First-principles data

Within rev-vdW-DF2//r2SCAN+rVV10, the etch step *RuOF2 + *F → RuOF3(g) (the Ru is an adatom, and takes F from the terrace) on Ru(0001) + 8.9 F nm⁻² (terrace) (surface unit cell of 1.01 nm²) (remark: not checked against measurements; the open-shell product is less sure) is found to have a ΔE_r for forming the separated products of 3.06 eV and an E_des of the gaseous product of 3.27 eV.